DFT results

Within r2SCAN + T-matrix and Boltzmann transport, a vanadium substitutional on tin in rutile tin(IV) oxide [P42/mnm] (defect charge +1, concentration 1e20 cm⁻³, carrier-phonon scattering not included) (remark: this method missed its lab check on dopants that give free carriers; the defect's scattering is probably a little low; the change in the bonds probably reaches beyond the atoms calculated) is found to have an average phonon-defect relaxation rate 1/τ at 1.5 THz, force-constant change only of 0.97 ns⁻¹, an average phonon-defect relaxation rate 1/τ at 2 THz, force-constant change only of 82 ns⁻¹, an average phonon-defect relaxation rate 1/τ at 3 THz, force-constant change only of 53 ns⁻¹, an average phonon-defect relaxation rate 1/τ at 4 THz, force-constant change only of 66 ns⁻¹, an average phonon-defect relaxation rate 1/τ at 6 THz, force-constant change only of 45 ns⁻¹ and an average phonon-defect relaxation rate 1/τ at 8 THz, force-constant change only of 100 ns⁻¹.
the first intermediate in the aqueous cleavage of the Si-N bond of Si(CH3)2(NH2)-NHSiH3 (a cluster model of SiCN) by water (helped by H3PO4) (3 further explicit waters, etchant at 1 mol/L, associative path; at this point: adduct) was studied in B3LYP-D4/C-PCM, where its Si–N_LG distance (LG: leaving group) equals 1.770 Å, its new Si–O bond length equals 1.958 Å and its angle between the newly bound group and the leaving group at the reaction center equals 85 deg.
Within r2SCAN+rVV10 on rescaled r2SCAN geometries, the bound B–vacancy pair, with the vacancy on the Ta site, in tantalum(III) nitride (TaN) [P-6m2] (relative to the defect-free crystal, B adjacent to 2 N, B2H6 as B source and H2 as by-product, pure Ta as reservoir for the removed Ta) (remark: not checked against measurements) is found to have an E_sol (no ZPE) of 5.30 eV and an energy of solution corrected for zero-point vibrations using r2SCAN frequencies of 4.99 eV.
Within r2SCAN+rVV10, Gd,Si-codoped m-HfO2 (P21/c), 12.5% Gd and 6.25% Si per cation site, compensating V_O on 3.12% of O sites (relaxed lattice parameters and positions (zero stress), one Hf26Gd4Si2O62 SQS, no configurational averaging) is found to have an average AIM (Bader) charge of Gd of 2.21 e, an average AIM (Bader) charge of Hf of 2.71 e, an average AIM (Bader) charge of Si of 3.30 e and an average AIM (Bader) charge of O of -1.39 e.
Within transition-state theory on r2SCAN+rVV10, the reaction [C4H9S]* + MoCl5 → Cl* + [C4H9S]MoCl4 at a full inhibitor layer of butanethiol (bound by BuSH + OH* → C4H9S* + H2O; 2.7 per nm²), less one molecule per cell, on amorphous TiO2 with 4.1 OH/nm² (at a gas pressure of 10 Pa, in a 1.46 nm² simulation cell) (remark: not checked against measurements; from a constrained structure, not a true saddle; in the adsorbed product the ligand only bridges to the surface; one patch of a glass that a learned potential made; the products lie above the transition state; the separated products may be too high; with estimated vibrations) is found to have a log10 of net reaction events per site per second at 250 °C, disregarding competing reactions of 4.1, a log10 of net reaction events per site per second at 400 °C, disregarding competing reactions of 4.1 and a log10 of net reaction events per site per second at 550 °C, disregarding competing reactions of 4.0.
An arsenic substitutional on zinc (As_{Zn}) in IGZO (ZnInGaO4) [R3m] (ordered structure, charge state +3, phonon-carrier scattering neglected, defect concentration 1×10²⁰ cm⁻³, directionally averaged) was studied in r2SCAN + T-matrix and Boltzmann transport (remark: this method missed its lab check on dopants that give free carriers; the defect's scattering is probably a little low; the real, disordered material conducts heat much less well; probably a little high, from the phonon mesh), where its decrease in the lattice contribution to the thermal conductivity at 300 K equals 32 % and its increase in thermal resistivity at 300 K equals 19 m K/kW.
gaseous NbCl5(PH3) (name: pentachloro(phosphine)niobium) was studied in binary-encounter-Bethe (BEB) theory on Hartree-Fock orbitals with an ωB97M-V threshold (remark: not checked against measurements; Hartree-Fock's electronic state may differ from DFT's), where its maximum total electron ionization cross section σ_max equals 23.0 Å² and its electron impact energy at maximum σ_ion equals 71 eV.
interstitial H near the a-HfO2/a-SiO2 interface (depth of 0.4 Å in amorphous SiO2 from interface 2, 1 O neighbor(s) in charge state +1, 1 Si neighbor(s) in charge state -1) was studied in TASK (remark: one site in one model; not converged with the cell's size; its depth differs with its charge; the same calculation in HSE06 missed its lab check), where its +1/-1 trap level above the valence band edge of amorphous HfO2 equals 2.92 eV.
Within r2SCAN + T-matrix and Boltzmann transport, a gallium substitutional on aluminum (Ga_{Al}) in α-aluminum(III) oxide [R-3c] (orientationally averaged, 1×10²⁰ cm⁻³ defects in the -2 charge state, Ga displaced from the lattice site on relaxation, without phonon–carrier scattering) (remark: this method missed its lab check on dopants that give free carriers; the defect's scattering is probably a little low; may not be converged in the phonon mesh) is found to have a lattice thermal conductivity κ_L at 300 K including only the force-constant perturbation of the defect of 29.6 W/(m K).
one molybdenum atom on an unsupported GaSe monolayer with one selenium vacancy on the upper side (landing site when arriving from above) was studied in r2SCAN+rVV10 (remark: this method missed its lab check), where its out-of-plane position relative to the sheet center plane equals 2.78 Å.
the O2 interstitial in amorphous In-Ga oxide with a cation ratio of In:Ga = 1:1 (charge 0, as a triplet O2 molecule, with O bonded to no metal, and O bonded to In at 2.44 Å) was studied in r²SCAN (remark: a learned potential made the glass), where its d_O–O equals 1.224 Å, its harmonic frequency of the defect's highest localized mode with the host clamped equals 1445 cm^-1 and its average Bader charge of those O atoms equals -0.09 e.
Within r²SCAN, a Ga atom (bonded to 5 O and 1 H; to 5 O without the defect; 2.08 Å from the defect) at interstitial H (charge -1; as H on metal; nearest metals Ga at 1.5 Å, Ga at 2.1 Å, In at 2.8 Å, Ga at 2.8 Å and In at 2.9 Å) in non-crystalline In-Ga oxide of metal composition In:Ga = 1:2 (remark: such values missed their lab check; a learned potential made the glass; usually not the lowest form at this charge) is found to have a gallium-71 quadrupolar coupling C_Q of 19.8 MHz and an EFG asymmetry parameter η of 0.31.